| Compound | Symmetry | Theory | Remark | Energy of mixing from BaLaAgS3 and BaLaNaS3 in the Cmcm structure [meV/atom] |
|---|---|---|---|---|
| orthorhombic AgNaLa₂Ba₂S₆ | No. 38 | DFT (PBEsol) | doubtful: the cell and its end members may not have kept one structure | 0.237 |